r2SCAN+rVV10 predicts that Cs2FeVS4 (space group Fddd) has a heat of formation of -1.30 eV per atom.
r2SCAN+rVV10 gives K4La3UTe8 (space group R-3m) a heat of formation of -1.62 eV per atom.